First-principles data

Compound; Space group; System; Method; Remark; Smallest-magnitude principal component of the carbon-13 HFC tensor [MHz]; Intermediate-magnitude principal value of the ¹³C hyperfine tensor [MHz]; Largest-magnitude principal component of the carbon-13 HFC tensor [MHz]; Core-polarization contribution to the ¹³C isotropic hyperfine coupling constant [MHz]
4H-SiC; P63mc; P on Si's site next to interstitial H, 4H polytype, charge +1, spin 1/2, on the hexagonal site of Si, about C3v symmetry, nucleus: C with 4 Si at 1.87 to 1.90 Å, 3.55 Å from the atom with the most spin, mean of 3 alike; DFT-HSE06; this charge is never the stable one; 3.99; 4.02; 4.73; 0.20